Simulation summary

Task: estimate the r2SCAN result for MgSc2MoO6 in R3.
Answer: mean atomic volume 11.3 Å³ per atom

Q: What does r²SCAN+U give for RuNiZnO$_4$ in P4$_1$22, No. 91?
A: The max. atomic moment is 1.64 μB, the J$_s$ is 0.00 T and the energy by which FM order is favored over the best competing order is -38 meV per magnetic atom.

Q: What does r²SCAN+U give for TiTaO4 in I41/a?
A: The total magnetic moment per atom is 0.00 μB per atom.

Task: estimate the r²SCAN+U result for BaYNiO4 in Pnma.
Answer: ΔH$_f$ -2.66 eV per atom

Task: estimate the r²SCAN+U+rVV10 result for GaCoBiO$_6$ in P312, No. 149.
Answer: ΔH$_f$ -1.26 eV per atom

Task: estimate the r²SCAN+rVV10 result for the CdSrCs$_2$I$_6$(114) surface in I4/m, No. 87.
Answer: E$_{surf}$ 0.26 J/m²

Q: What does r2SCAN give for SnCa$_3$O$_4$ in P2$_1$/m, No. 11?
A: The ΔH$_f$ is -2.67 eV per atom.

Q: What does r2SCAN give for Al$_5$Au$_3$Mg in P4/nmm, No. 129?
A: The theoretical band gap is 0.00 eV.